Simulation summary

Formula  Symmetry  Case  Method  Remark  Density of states within about 0.2 eV of the Fermi level [states/eV per atom]
4Ha-tantalum diselenide  -  two-dimensional (2D) nanosheet, 3 ML  rev-vdW-DF2  -  0.810
(100)-oriented ScCoC$_2$ surface  P4/nmm, tetragonal  5.0 Å thick film  HSE  -  0.334
(110)-oriented AgAl$_3$ surface  P4/nmm, tetragonal  6.1 Å thick film  mBEEF  -  0.411
TiPdGe  P63mc  (11-20) surface, 8.4 Å film  r²SCAN+rVV10  doubtful: the average over energy may be far from the value at the Fermi level itself, and can even change the other way  0.621